DFT results

Compound, Space group, System, Functional, Remark, Result
rhombohedral ordered Cd0.25Zn0.75S0.75Se0.25, R3m, keeping the MgZn3S3Se lattice, PBEsol, without LO-TO splitting, ω_max(Γ) 347 1/cm
cubic ScZrRuRh, F-43m, -, LDA, -, computed bandgap energy 0.0 eV